When hexagonal FeMnSi [P-62m, #189] is calculated with r2SCAN, the formation energy is -0.35 eV/atom.

When triclinic AlGaSeTe3Zn [P1, #1] is calculated with r2SCAN, the bulk modulus B is 37 GPa.

When orthorhombic Cd2HgS2Te [Imm2, #44] is calculated with optB86b-vdW (remark: doubtful: it includes the strain energy of another functional's geometry), the formation energy is -0.43 eV/atom.

We ran r2SCAN on the point defect Ca_Sr in tetragonal As2CrCuSr [I-4m2, #119] (1-in-5 replacement) and found that its unit-cell parameter a is 4.043 Å, its lattice constant c is 12.40 Å, its avg. dopant–NN distance (8 neighbors) is 3.299 Å and its volume change per atom is -1.254 %.

We ran HSE06 on the neutral point defect Ar_i in tetragonal Ba2Mg4SbSn3 [P-4m2, #115] (30-atom supercell, referenced to the pure elements) (remark: doubtful: it includes the strain energy of another functional's geometry) and found that its defect formation enthalpy ΔH_f is 3.81 eV.

We ran HSE06 on the point defect As_Si in orthorhombic GeRh2SiSr [Cmme, #67] (1-in-6 replacement) and found that its ΔE_sub is 0.24 eV.

We ran r2SCAN on the point defect In_Cd (site 1 of 3) in trigonal Cd3Mg2S6Zn [P3m1, #156] (1-in-12 replacement) (remark: doubtful: the moment doesn't fit the electron count, so bands are partly filled on this k-mesh) and found that its net spin magnetisation per cell is 0.778 μB and its maximum local spin moment is 0.168 μB.

When a (10-10) slab of hexagonal AlCuZr [P-62m, #189] (slab thickness = 5.7 Å) is calculated with r2SCAN, the WF is 3.51 eV.

When tetragonal Hf3O8Zr [I-42m, #121] is calculated with optB86b-vdW, the calculated widest DOS gap near the Fermi level E_F is 4.468 eV and the calculated electronic gap between occupied and empty levels is 4.468 eV.

When the neutral point defect V_O (next to 1 Ge and 2 Pd) in a sheet of GeO6Pd2 (27-atom supercell, referenced to the pure elements) is calculated with PBEsol, the defect formation enthalpy ΔH_f is 2.27 eV.

We ran RS-DDH on the neutral point defect N_C (3-fold site) in rhombohedral C4CuK3N4 [R3c, #161] (periodic cell with 24 atoms) and found that its calculated electronic gap between occupied and empty levels is 4.313 eV, its net spin magnetisation per cell is 1 μB and its maximum local spin moment is 0.201 μB.

We ran HSE06 on orthorhombic Pt4Sr3Zn4 [Immm, #71] (remark: doubtful) and found that its density of states within about 0.4 eV of the Fermi energy is 0.278 states/eV per atom.

We ran PBEsol on a (110) slab of tetragonal AuMg4Pd5 [P4/mmm, #123] (slab thickness = 4.5 Å) and found that its WF is 4.22 eV.

When Zn substituting for Ga (site 3 of 7) in Ga7P5Sb2 [Cm] (1 in 21) is calculated with PBEsol, the calculated electronic gap between occupied and empty levels is 0.000 eV.

We ran rVV10 on a two-dimensional crystal of rhombohedral HITeZr [R3m, #160] (1-layer slab) and found that its directionally averaged hole effective mass (harmonic mean) is 0.785 mₑ.

When orthorhombic B2CRh2U [Fmmm, #69] is calculated with PBEsol, the mean atomic volume is 11.9 Å^3/atom.